DFT results

At the DFT-r2SCAN level, RbKAg2Cl6 in No. 2 shows an average distance d_avg from Rb to the 8 nearest atoms of 3.383 Å.